Simulation summary

| formula | symmetry | system | method | result |
|---|---|---|---|---|
| Ir2Pt | I4/mmm | - | r²SCAN+SOC | D(E) averaged from about 0.2 eV below to about 0.2 eV above EF 1.179 states/eV per atom; mean Fermi velocity ⟨vF⟩ 4.510 10⁵ m/s |
| Zr2As | I4/mmm | at 8 GPa | DFT (r2SCAN) | frequency of the lowest Γ-point optical mode (negative values denote imaginary frequencies) 101.0 cm-1 |
| CdB2PbO6 | R-3, rhombohedral | - | hybrid DFT (HSE06) | computed min. direct gap 3.544 eV; direction-averaged hole mass mh (harmonic mean) 1.442 m0; G_VRH 53.00 GPa; Young's modulus E in the Hill approximation 140.4 GPa; C11 258.3 GPa; C12 116.8 GPa |
| AuTlBr4 | C2/m, monoclinic | biaxially strained by -2.25% in the (010) plane | CAM-B3LYP | computed bandgap energy 3.87 eV |